Calculated properties

DFT (r2SCAN) run on Pt2CuB2 in P-3m1 finished: net magnetic moment μ = 0.00 μB per atom
DFT (r2SCAN) run on Ni2Cu10AgAu11 in P4/mmm finished: net magnetic moment μ = 0.00 μB per atom
hybrid DFT (HSE06) run on ordered ZnSnAs0.5P1.5 in C2 finished: net magnetic moment μ = 0.00 μB per atom
DFT (r2SCAN) run on Zr2O in Pnnm finished: net magnetic moment μ = 0.00 μB per atom
DFT (r2SCAN) run on Na3Er4Pd24GaO32 in Im-3 (remark: 4f moments left out) finished: net magnetic moment μ = 0.00 μB per atom
DFT (r2SCAN) run on CaZn2WN4 in Pbca finished: net magnetic moment μ = 0.00 μB per atom
HSEsol run on Ag15MgCd8AlGe7Se32 in P1 finished: net magnetic moment μ = 0.00 μB per atom
r2SCAN+rVV10 run on HgSCl in P-3m1 finished: net magnetic moment μ = 0.00 μB per atom
DFT (PBEsol) run on LaTi3NbN5 in Pmmn finished: net magnetic moment μ = 0.00 μB per atom
DFT (r2SCAN) run on Y2(CN2)NCl in Cmmm finished: net magnetic moment μ = 0.00 μB per atom
r2SCAN+rVV10 run on WS3 in Amm2 finished: net magnetic moment μ = 0.00 μB per atom
DFT (r2SCAN) run on CsBaI3 in Pnma finished: net magnetic moment μ = 0.00 μB per atom
r2SCAN+U run on WTeO6 in Imma finished: net magnetic moment μ = 0.00 μB per atom
DFT (r2SCAN) run on Th2CSb in R-3m finished: net magnetic moment μ = 0.00 μB per atom
hybrid DFT (HSE06) run on LiBi3SiO7 in P63 finished: net magnetic moment μ = 0.00 μB per atom
r2SCAN+rVV10 run on ordered Li3In0.25Al0.75Sb2 in P-4 finished: net magnetic moment μ = 0.00 μB per atom
BEEF-vdW run on LiTiPd in P4/nmm finished: net magnetic moment μ = 0.00 μB per atom
DFT (r2SCAN) run on LiMgZrTaN4 in C2 finished: net magnetic moment μ = 0.00 μB per atom
DFT (r2SCAN) run on Ba3LaB24 in Im-3m finished: net magnetic moment μ = 0.00 μB per atom
DFT (r2SCAN) run on Co3GeSi2 in P2_1 finished: net magnetic moment μ = 0.00 μB per atom
r2SCAN+rVV10 run on KBaAlTe3 in Pnma finished: net magnetic moment μ = 0.00 μB per atom
DFT (r2SCAN) run on PdCu3Sb2 in P-4m2 finished: net magnetic moment μ = 0.00 μB per atom
rev-vdW-DF2 run on Ta2CTe2 in P6_3mc finished: net magnetic moment μ = 0.00 μB per atom
r2SCAN+U run on Mn8VSi15O40 in P-1 (remark: the magnetic order is undecided) finished: net magnetic moment μ = 0.33 μB per atom
DFT (r2SCAN) run on ordered Mg0.25Zn1.75ScTi2TaO10 in P2 finished: net magnetic moment μ = 0.00 μB per atom
DFT (r2SCAN) run on Fe3CrN4 in P-4m2 finished: net magnetic moment μ = 0.24 μB per atom
DFT (r2SCAN) run on VSeS in F-43m finished: net magnetic moment μ = 0.00 μB per atom
HSEsol run on NaCu3Sn2O6 in C2/m finished: net magnetic moment μ = 0.00 μB per atom
DFT (r2SCAN) run on Cu2TiF6 in P4_2/mnm finished: net magnetic moment μ = 0.00 μB per atom
DFT (r2SCAN) run on Ca2YB2N4Cl in P-3m1 finished: net magnetic moment μ = 0.00 μB per atom
DFT (r2SCAN) run on PaCo2Si2 in I4/mmm finished: net magnetic moment μ = 0.23 μB per atom
DFT (r2SCAN) run on TiCoSb in Pnma finished: net magnetic moment μ = 0.00 μB per atom